L12 Ni3Mn (Pm-3m) was studied in PBEsol+DMFT, where its computed band gap equals 0.00 eV. Experiment gives it a band gap of 0 eV (ordered fcc, metallic, no gap).
Within DFT (r2SCAN), SrY2S4 (P2/m) is found to have a mean electron mass of 0.48 electron masses.
Within PET-OMat-S (machine-learned potential), ZnSiSbAs (Pc) (superlattice with 2/2 periodicity) is found to have an energy of formation of -0.05 eV per atom.
Within DFT (r2SCAN), GaAuCu2Se2S2 (P-42m) (superlattice with 2/2 periodicity) is found to have a density of states within about 0.4 eV of the Fermi level of 0.567 states/eV per atom.